Computed values

Within r2SCAN, LuSc3N2O3 (Cm) is found to have a mean distance from Lu to its 3 nearest neighbours of 2.171 Å and a mean distance from Sc to its 3 nearest neighbours of 2.099 Å.